Computed values

Crystal & Symmetry & Theory & Remark & Highest-frequency Γ mode without LO–TO splitting [cm-1] \\
\hline
AlPGeS & P3m1 & PET-OMAD-S+D3(BJ) (machine-learned potential) & without LO-TO splitting & 456 \\